- amorphous InGaZnO₄ (a-InGaZnO₄), O atom (bonded to 2 In and 2 Zn; 3.41 Å from the defect) at interstitial H (charge -1; as a hydroxyl; nearest metals Zn at 2.3 Å, Ga at 2.4 Å, Zn at 2.6 Å, Ga at 2.7 Å and Zn at 2.7 Å): HSE06 on r²SCAN geometries (remark: such values missed their lab check; a learned potential made the glass; the structure isn't a minimum in HSE06; it may ionize in a larger cell; metals trap two of the electrons, and in HSE06 such forms are almost never as stable as charge +1; includes a lasting rearrangement of the glass) quadrupole coupling C_Q of ¹⁷O 1.79 MHz
- amorphous In-Ga-Zn oxide (In:Ga:Zn = 3:2:1), O atom (bonded to 2 In and 1 Zn; 3.77 Å from the defect) at interstitial H (charge +1; as a hydroxyl; nearest metals Ga at 2.4 Å, Ga at 2.7 Å, In at 2.8 Å, Ga at 3.1 Å and Ga at 3.4 Å): r²SCAN (remark: such values missed their lab check; a learned potential made the glass) quadrupole coupling C_Q of ¹⁷O 6.30 MHz, field-gradient asymmetry η 0.61
- amorphous In-Ga-Zn oxide (In:Ga:Zn = 2:1:1), O atom (bonded to 2 In and 1 Zn at 1.95 to 2.16 Å), defect-free, quenched sample 3: r²SCAN (remark: such values missed their lab check; a learned potential made the glass) quadrupole coupling C_Q of ¹⁷O 2.13 MHz, field-gradient asymmetry η 0.18
- amorphous multicomponent oxide with In, Ga and Zn cations in a mole ratio of 1:1:4, O atom (bonded to 1 In and 3 Zn; 3.12 Å from the defect) at an O vacancy (charge 0; the missing O was bonded to 4 Zn; nearest metals Zn at 1.5 Å, Zn at 1.8 Å, Zn at 1.9 Å, Zn at 2.8 Å and Zn at 3.3 Å): HSE06 on r²SCAN geometries (remark: such values missed their lab check; a learned potential made the glass; the sign means little, as η is near 1) quadrupole coupling C_Q of ¹⁷O -4.20 MHz
- amorphous multicomponent oxide with In, Ga and Zn cations in a mole ratio of 2:1:2, O atom (bonded to 2 In and 2 Zn; 2.88 Å from the defect) at interstitial H (charge -1; as H on metal; nearest metals In at 1.8 Å, In at 2.0 Å, In at 3.0 Å, Ga at 3.0 Å and Zn at 3.2 Å): r²SCAN (remark: such values missed their lab check; a learned potential made the glass; usually not the lowest form at this charge; the sign means little, as η is near 1) quadrupole coupling C_Q of ¹⁷O 1.36 MHz, field-gradient asymmetry η 0.97
- amorphous multicomponent oxide with In, Ga and Zn cations in a mole ratio of 4:2:3, O atom (bonded to 2 In and 1 Ga; 3.15 Å from the defect) at an O vacancy holding two H (charge +2; as one H on metal and a hydroxyl; the missing O was bonded to 2 In and 2 Ga; nearest metals Ga at 1.8 Å, Ga at 2.2 Å, In at 2.4 Å, In at 2.5 Å and Zn at 3.5 Å): r²SCAN (remark: such values missed their lab check; a learned potential made the glass) quadrupole coupling C_Q of ¹⁷O 5.38 MHz, field-gradient asymmetry η 0.14
- amorphous multicomponent oxide with In, Ga and Zn cations in a mole ratio of 3:1:1, O atom (bonded to 2 In, 1 Ga and 1 Zn; to 2 In and 1 Zn without the defect; 3.42 Å from the defect) at interstitial H (charge -1; as a hydroxyl; nearest metals Zn at 2.5 Å, Ga at 2.5 Å, Zn at 2.5 Å, In at 2.6 Å and In at 2.8 Å): HSE06 on r²SCAN geometries (remark: such values missed their lab check; a learned potential made the glass; it may ionize in a larger cell; metals trap two of the electrons, and in HSE06 such forms are almost never as stable as charge +1; includes a lasting rearrangement of the glass) quadrupole coupling C_Q of ¹⁷O 3.22 MHz
- amorphous In-Ga-Zn oxide (In:Ga:Zn = 5:1:6), O atom (bonded to 3 In and 1 Ga; 2.81 Å from the defect) at an O vacancy holding two H (charge 0; as two H on metals; the missing O was bonded to 1 In and 3 Zn; nearest metals Zn at 1.9 Å, Zn at 1.9 Å, In at 2.1 Å, Zn at 2.2 Å and In at 3.6 Å): LAK on r²SCAN geometries (remark: such values missed their lab check; a learned potential made the glass; the sign means little, as η is near 1) quadrupole coupling C_Q of ¹⁷O 2.82 MHz
- non-crystalline In-Zn oxide of metal composition In:Zn = 1:3, O atom (bonded to 1 In and 3 Zn; 3.06 Å from the defect) at interstitial H (charge +1; as a hydroxyl; nearest metals Zn at 2.5 Å, Zn at 2.5 Å, Zn at 2.6 Å, Zn at 2.6 Å and Zn at 2.6 Å): HSE06 on r²SCAN geometries (remark: such values missed their lab check; a learned potential made the glass; includes a lasting rearrangement of the glass) quadrupole coupling C_Q of ¹⁷O 2.76 MHz
- amorphous multicomponent oxide with In, Ga and Zn cations in a mole ratio of 4:1:1, O atom (bonded to 3 In and 1 Zn; 3.86 Å from the defect) at interstitial H (charge -1; as H on metal; nearest metals In at 1.7 Å, In at 2.1 Å, In at 3.1 Å, Ga at 3.2 Å and Ga at 3.4 Å): HSE06 on r²SCAN geometries (remark: such values missed their lab check; a learned potential made the glass; usually not the lowest form at this charge) quadrupole coupling C_Q of ¹⁷O 2.98 MHz
- amorphous multicomponent oxide with In, Ga and Zn cations in a mole ratio of 1:1:2, O atom (bonded to 1 Ga and 3 Zn at 1.87 to 2.38 Å), defect-free, melt-quenched sample 5: HSE06 on r²SCAN geometries (remark: such values missed their lab check; a learned potential made the glass) quadrupole coupling C_Q of ¹⁷O 3.74 MHz
- amorphous multicomponent oxide with In, Ga and Zn cations in a mole ratio of 3:1:2, O atom (bonded to 1 Ga and 2 Zn; to 1 Ga and 3 Zn without the defect; 2.60 Å from the defect) at an O vacancy (charge +2; the missing O was bonded to 1 In, 1 Ga and 2 Zn; nearest metals Zn at 2.0 Å, Zn at 2.3 Å, In at 2.6 Å, Ga at 2.6 Å and In at 3.3 Å): r²SCAN (remark: such values missed their lab check; a learned potential made the glass; the sign means little, as η is near 1) quadrupole coupling C_Q of ¹⁷O -4.18 MHz, field-gradient asymmetry η 0.90